crystal; space group; case; theory; remark; mean electron effective mass [electron masses]; experiment
laffittite (AgAsHgS₃); -; -; DFT (PBE); -; 0.61; -
ZrSn2SiO8; P3m1; -; PW91; -; 0.69; -
GeIn₂O₇Si; #8; uniaxially strained by +1.5% along [100], zero transverse strain; PBE+D3(BJ); -; 0.29; -
HgMgS₂; #115; -; DFT (r2SCAN); -; 0.18; -
NaInCl₄ (sodium tetrachloroindate); #156; -; DFT (LDA); -; 0.24; -
Al₂InN₄Sc; #82; -; DFT (LDA); -; 0.32; -
BaCaO₆Ti₂; #99; biaxially strained by +1.5% in the (001) plane; MS2; -; 0.71; -
CdS₂SeZn₂; #156; lattice parameters set to MgZn₂S₂Se values; mBJ; -; 0.24; -
CaGaNbO₆Sr; #82; -; DFT (PBEsol); doubtful; 1.85; -
2H-silicon; -; biaxially strained by +4.5% in the (0001) plane; optB86b-vdW; doubtful: the gap is so narrow that the bands may be inverted; 0.14; unstrained Si (phase not stated): electron mass = 0.19 m_e (lowest value of the anisotropic mass)
GeN₈Si₅; #6; biaxially strained by -2% in the (010) plane; MS2; -; 0.49; -
BiCuF₄; #166; P = 2.5 GPa; DFT (PBE); -; 0.96; -